Calculations on TiFeN (P4/nmm) (spins 90° spiral) with PBEsol yield a density of states within about 0.4 eV of the Fermi level of 0.773 states/eV per atom, a largest spin moment on one atom of 1.734 μB and an energy relative to the parallel start of 130.6 meV per Fe atom.
Calculations on Sr4Pd8Bi3Sb (Fmm2, no. 42) (+1.5% biaxial strain parallel to (010)) with r2SCAN-L yield a density of states within about 0.4 eV of the Fermi level of 0.463 states/eV per atom.
With optB86b-vdW, we obtain for Nb2VN3 (Cm, no. 8) ([100] axis strained by +2.4%, remaining dimensions unchanged) a density of states within about 0.4 eV of the Fermi level of 0.299 states/eV per atom.
With rVV10, we obtain for NbPt4Se8Te2 (P3m1, no. 156) (+1.6% biaxial strain parallel to (0001)) a density of states within about 0.4 eV of the Fermi level of 0.411 states/eV per atom, an energy relative to the unstrained cell of 4.897 meV/atom and a mean in-plane stress, positive in tension of 2.035 GPa.
With LDA, we obtain for Pd3Te8 (R-3) (at 2 GPa) a density of states within about 0.4 eV of the Fermi level of 0.517 states/eV per atom.
Calculations on Pt2NiPdTe8 (P-1, no. 2) with HSE06 yield a density of states within about 0.4 eV of the Fermi level of 0.361 states/eV per atom.
Calculations on Ta4MoS10 (R3m, no. 160) (in the unit cell of Ta4MoSe10) with r2SCAN+rVV10 yield a density of states within about 0.4 eV of the Fermi level of 0.533 states/eV per atom.
Calculations on niobium(IV) oxide (P-6m2, no. 187) with rev-vdW-DF2 yield a density of states within about 0.4 eV of the Fermi level of 0.613 states/eV per atom.
Calculations on ordered VZrSe3.5Te0.5 (Pm, no. 6) (in the unit cell of Hf2Zr2Se7Te) with vdW-DF yield a density of states within about 0.4 eV of the Fermi level of 0.622 states/eV per atom, a spin polarisation near the Fermi level of 73.28 % and a largest spin moment on one atom of 1.594 μB.
With r2SCAN+D3(BJ), we obtain for ordered HfSe1.75Te0.25 (P3m1, no. 156) a density of states within about 0.4 eV of the Fermi level of 0.153 states/eV per atom.
Calculations on CoIn2 (Fddd) (+1.5% uniaxial strain along [001]) with r2SCAN (remark: doubtful: the average over energy may be far from the value at the Fermi level itself, and can even change the other way) yield a density of states within about 0.4 eV of the Fermi level of 0.866 states/eV per atom.
With PBEsol, we obtain for ordered In3P0.5Sb1.5Bi (Cm, no. 8) (+1% uniaxial deformation along [001]) a density of states within about 0.4 eV of the Fermi level of 0.104 states/eV per atom, an energy relative to the unstrained cell of 0.442 meV/atom and a uniaxial stress, positive in tension of 0.440 GPa.
Calculations on Pd3Fe7 (C2/m) (spins ferromagnetic) with LDA yield a density of states within about 0.4 eV of the Fermi level of 1.000 states/eV per atom, a spin polarisation near the Fermi level of -60.75 % and a largest spin moment on one atom of 2.830 μB.
With r2SCAN, we obtain for In6GaN6Sb (R3m) a density of states within about 0.4 eV of the Fermi level of 0.109 states/eV per atom.
With TM, we obtain for TaTi5Fe4Cu2 (I4/mmm, no. 139) (remark: doubtful: the average over energy may be far from the value at the Fermi level itself, and can even change the other way) a density of states within about 0.4 eV of the Fermi level of 0.820 states/eV per atom.
Calculations on GdSn3 (P4/mmm, no. 123) (-1.5% uniaxial deformation along [110]) with MS0 yield a density of states within about 0.4 eV of the Fermi level of 0.503 states/eV per atom and a largest spin moment on one atom of 6.919 μB.
With r2SCAN, we obtain for ordered Ba1.5Sr0.5NiPO6 (P-4m2, no. 115) a density of states within about 0.4 eV of the Fermi level of 0.444 states/eV per atom, a spin polarisation near the Fermi level of -66.66 % and a largest spin moment on one atom of 1.743 μB.
With MS-PBEl, we obtain for PtSbS (P213, no. 198) (at p = 2 GPa) a density of states within about 0.4 eV of the Fermi level of 0.408 states/eV per atom.
With TM, we obtain for RuCo2IrRh2Al6 (Pmm2) a density of states within about 0.4 eV of the Fermi level of 0.279 states/eV per atom.
With HISS, we obtain for Pt10PbSi (Pmmm, no. 47) a density of states within about 0.4 eV of the Fermi level of 0.492 states/eV per atom.
With PBEsol, we obtain for Ta3Nb4Rh6 (R-3m, no. 166) a density of states within about 0.4 eV of the Fermi level of 0.859 states/eV per atom.
Calculations on Y2Co3RhB4C2 (C222) with HSE06 (remark: doubtful: the average over energy may be far from the value at the Fermi level itself, and can even change the other way) yield a density of states within about 0.4 eV of the Fermi level of 0.302 states/eV per atom.
With PBEsol, we obtain for In4Sn4BiSb3 (P3m1, no. 156) a density of states within about 0.4 eV of the Fermi level of 0.427 states/eV per atom.
Calculations on C18H10F2N2O4 (P-1, no. 2) (at p = 2 GPa) with r2SCAN+rVV10 yield a density of states within about 0.4 eV of the Fermi level of 0.076 states/eV per atom.
Calculations on TiCoNiAl (F-43m, no. 216) with HISS yield a density of states within about 0.4 eV of the Fermi level of 0.156 states/eV per atom and a spin polarisation near the Fermi level of 99.92 %.
Calculations on La2IrIn8 (P4/mmm, no. 123) with PBEsol yield a density of states within about 0.4 eV of the Fermi level of 0.399 states/eV per atom.
With SOGGA, we obtain for Ru4Cu5Al3 (P3m1, no. 156) a density of states within about 0.4 eV of the Fermi level of 0.671 states/eV per atom.
With vdW-DF2, we obtain for Pb5Si10C (P3m1, no. 156) a density of states within about 0.4 eV of the Fermi level of 0.265 states/eV per atom.
Calculations on Pt4AuNi5 (P4/mmm) (no spin) with r2SCAN yield a density of states within about 0.4 eV of the Fermi level of 1.596 states/eV per atom and an energy relative to the ferromagnetic start of 121.3 meV per Ni atom.
With PBEsol, we obtain for Cu6Pd2Sn3Sb (Pmm2, no. 25) a density of states within about 0.4 eV of the Fermi level of 0.402 states/eV per atom.
Calculations on Nb4O5 (P42/nmc, no. 137) ((110) in-plane biaxial strain of -2.4%, no out-of-plane cell relaxation) with r2SCAN yield a density of states within about 0.4 eV of the Fermi level of 0.260 states/eV per atom, an energy relative to the unstrained cell of 26.99 meV/atom and a mean in-plane stress, positive in tension of -15.54 GPa.
Calculations on Ba3Li3CdAu4 (Cm, no. 8) with WC yield a density of states within about 0.4 eV of the Fermi level of 0.500 states/eV per atom.